formula	space group	system	functional	a_iso(¹⁷O) [MHz]	A_dip(¹⁷O) (A∥ = A_iso + 2A_dip) [MHz]	eQV_zz/h at the ¹⁷O nucleus [MHz]	net unpaired spin inside the atomic Voronoi polyhedron [electrons]
alpha-quartz SiO₂	-	defect pair of C incorporated on the Si sublattice and Ga incorporated on the Si sublattice, charge 0, spin 1/2, about C1 symmetry, nucleus: O with 1 Si at 1.66 Å, with the most spin	PBEsol on HSE06 geometries	-20.8	-121	-14.0	0.835
monoclinic HfO₂	P2₁/c, No. 14	W in an interstitial position, charge -1, spin 1/2, about C1 symmetry, nucleus: O with 4 Hf at 2.15 to 2.30 Å and 1 W at 2.28 Å, 2.28 Å from the atom with the most spin	PBEsol on HSE06 geometries	-4.97	-1.37	-2.00	0.027